DFT results

SnZnO2 (tin zinc oxide) in P3m1 / PBE / mean nearest-neighbor separation: 2.082 Å / unit-cell edge length a: 3.363 Å
Na2SnCPO7 in P21/m, on the lattice of Na2SnCAsO7 / PBEsol / mean nearest-neighbor separation: 1.653 Å / average nearest-neighbor distance at the 4-coordinate P site: 1.562 Å
C1 Ge3 Si4 in Amm2, +1.6% [010] uniaxial strain, lateral dimensions fixed / PBEsol / mean nearest-neighbor separation: 2.177 Å / minimum first-shell distance around Si: 2.003 Å / maximum first-shell bond length around silicon: 2.318 Å
C2 Si1 Ti1 in R3m, constrained to the ZrSiC2 lattice / PBEsol / mean nearest-neighbor separation: 2.013 Å / average nearest-neighbor distance at the 4-coordinate Ti site: 2.096 Å
Sb2TaNbS8, sheet / PBEsol / mean nearest-neighbor separation: 2.475 Å / thickness between the outermost atoms: 2.904 Å / unit-cell edge length a: 7.084 Å / unit-cell parameter b: 12.99 Å / avg. 1NN shell distance (S site): 2.917 Å
CuCl2 (copper chloride), 2D sheet, uniaxially strained in-plane by +3%, normal to a shortest lattice vector, remaining dimensions unchanged / PBE / mean nearest-neighbor separation: 2.276 Å / thickness between the outermost atoms: 2.753 Å / minimum first-shell distance around Cu: 2.276 Å / maximum first-shell bond length around copper: 2.276 Å
Br3 Cl3 Rb2 Te1 in R3m, constrained to the K2TeCl3Br3 lattice / PBEsol / mean nearest-neighbor separation: 2.831 Å / average nearest-neighbor distance at the 12-coordinate Rb site: 3.661 Å
ordered InP0.75As0.25 in R3m, applied [1-100]–[0001] shear of +1.12% / PBEsol / mean nearest-neighbor separation: 2.555 Å / minimum first-shell distance around In: 2.544 Å / maximum first-shell bond length around indium: 2.630 Å
Sn4SSeTe2 in C2/m, on the lattice of Ge4SSeTe2 / LDA / mean nearest-neighbor separation: 2.756 Å / average nearest-neighbor distance at the 6-coordinate Sn site: 2.824 Å
Hf1 O1 Te1 in P-6m2, constrained to the PtOTe lattice / r2SCAN+rVV10 (remark: doubtful: a control may not isolate what it is meant to, or may not be quite as described) / mean nearest-neighbor separation: 2.404 Å / average nearest-neighbor distance at the 6-coordinate Hf site: 2.555 Å
Y2Sc2Al3N7 (yttrium scandium aluminum nitride) in R-3m, applied [1-100]–[0001] shear of +5.4% / PBE / mean nearest-neighbor separation: 2.173 Å / minimum first-shell distance around Y: 2.320 Å / maximum first-shell bond length around yttrium: 2.397 Å
S1 Se2 Te3 Zr3, 2D sheet / rev-vdW-DF2 / mean nearest-neighbor separation: 2.734 Å / thickness between the outermost atoms: 16.30 Å / unit-cell edge length a: 3.833 Å / average nearest-neighbor distance at the 6-coordinate Zr site: 2.781 Å